Calculated properties

r2SCAN+rVV10 gives glassy Si$_{0.55}$Ge$_{0.34}$Ca$_{0.11}$O$_x$ (remark: a learned potential made the glass) a specific mass of 2.95 g/cm^3.
r2SCAN+rVV10 predicts that amorphous Zn74Si14In12 oxide (remark: a learned potential made the glass) has a specific mass of 5.23 g/cm^3.
r2SCAN+rVV10 gives glassy indium gallium zinc oxide (In$_{0.6}$Ga$_{0.32}$Zn$_{0.08}$O$_{1.46}$) (remark: a learned potential made the glass) a gravimetric density of 6.274 g/cm^3, an elastic modulus of 103.746 GPa, a mean coordination of the cations of 5.140, an average bond length of 2.069 Å and an energy of formation of -1.834 eV per atom.
r2SCAN+rVV10 predicts that glassy Hf$_{0.58}$Ta$_{0.33}$Zr$_{0.09}$O$_x$ (remark: a learned potential made the glass) has a gravimetric density of 8.579 g/cm^3, an elastic modulus of 132.647 GPa, a mean coordination of the cations of 6.266, an average bond length of 2.072 Å and an energy of formation of -3.472 eV per atom.
r2SCAN+rVV10 gives glassy Al$_{0.51}$Si$_{0.37}$P$_{0.12}$O$_x$ (remark: a learned potential made the glass) a specific mass of 2.61 g/cm^3.
r2SCAN+rVV10 predicts that glassy Ti$_{0.63}$Nb$_{0.24}$La$_{0.13}$O$_x$ (remark: a learned potential made the glass) has a specific mass of 4.46 g/cm^3.
r2SCAN meta-GGA predicts that amorphous Zr30Ta28Ca27Ti15 (remark: a learned potential made the glass) has a gravimetric density of 6.208 g/cm^3, an average coordination number of 12.15, an average bond length of 3.267 Å and an energy of formation of 0.279 eV per atom.
r2SCAN+rVV10 gives amorphous Hf77Al15Zr8 oxide (remark: a learned potential made the glass) a specific mass of 8.51 g/cm^3.
r2SCAN+rVV10 gives amorphous Hf92Zr8 oxide (remark: a learned potential made the glass) a gravimetric density of 9.168 g/cm^3, an elastic modulus of 144.520 GPa, a mean coordination of the cations of 6.420, an average bond length of 2.104 Å and an energy of formation of -3.718 eV per atom.
a learned potential predicts that glassy Si$_{0.66}$Y$_{0.19}$Al$_{0.15}$O$_x$ has a specific mass of 2.832 g/cm^3, a number density of 70.196 atoms/nm³ and an average cation CN of 4.477.
r2SCAN meta-GGA predicts that melt-quenched amorphous Co–Fe–B (66 at.% Co, 20 at.% Fe and 14 at.% B) (remark: a learned potential made the glass) has a specific mass of 8.24 g/cm^3.
r2SCAN+rVV10 predicts that glassy Si-Ca-O-N (cation ratio Si:Ca = 66:34, N/(N+O) = 0.52) (remark: a learned potential made the glass) has a gravimetric density of 2.872 g/cm^3, an elastic modulus of 115.902 GPa, a mean coordination of the cations of 4.692, an average bond length of 2.028 Å and an energy of formation of -2.134 eV per atom.